DFT results

Q: What does DFT-HSE06 give for the hydrogen interstitial paired with an oxygen-site vacancy in wurtzite zinc oxide (total magnetic moment 0 μB for q = +3 and 1 μB for q = +2, metastable configuration at q = +2) (remark: one charge is never the lowest (negative U); the pair isn't bound at some charges)?
A: The ΔQ in the one-dimensional configuration coordinate diagram (+3/+2) is 5.96 amu^½ Å and the ΔR_max between charge states +3 and +2 is 0.42 Å.

Task: estimate the RPBE//rev-vdW-DF2 result for the surface reaction Ir(CH2CHCH2)(ads) + H(ads) → Ir(ads) + CH3CHCH2(ads) on Si-terminated IrSi(011) (b < a < c setting) (remark: the saddle is only one stage's, and another may be higher; the barrier may be far too high, as the path may not begin at the reactant's lowest pose; DFT didn't follow the whole path).
Answer: activation barrier with respect to the separately adsorbed reactants 1.66 eV